First-principles data

TiSi2C2Sn (P3m1) by PBEsol -> DOS within ~0.2 eV of E_F 0.429 states/eV per atom, maximum local spin moment 0.186 μ_B
monoclinic NaOH (P21/m), -2% uniaxial strain along [100] by PET-OMat-S (machine-learned potential) -> E(ε) − E(0) 1.147 meV per atom, uniaxial stress (tension positive) -1.694 GPa
ScTaO4 (Pc) by r2SCAN+rVV10 -> volume per atom 10.7 Å^3/atom
tetragonal Sr2SbNbO6 (P4/mmm, no. 123) by PBE -> min. optical phonon freq. at Γ (imag. as negative) -169.5 cm^-1
trigonal ordered Ge0.4Si0.6C (P3m1, no. 156), +1.5% biaxial strain in the (0001) plane by PBEsol -> volume per atom 11.3 Å^3/atom
monoclinic IrCo (C2/m, no. 12) by PBE -> mean bond length between the Ir site and its 12 nearest neighbours 2.630 Å
tetragonal MnFeNi6 (P4/mmm, no. 123) by MEAM (force field) -> min. optical phonon freq. at Γ (imag. as negative) 151.6 cm^-1
tetragonal ordered Mg0.5Zn0.5Cu3 (P4/mmm, no. 123), +1.6% biaxial strain in the (110) plane, other dimensions held by PBEsol+D3 -> DOS within ~0.2 eV of E_F 0.301 states/eV per atom